Simulation summary

## InAl3P2As2 (No. 6), (001) biaxial strain, ε = +1.6%
SevenNet-0 (machine-learned potential) results
mean atomic volume: 23.8 Å3/atom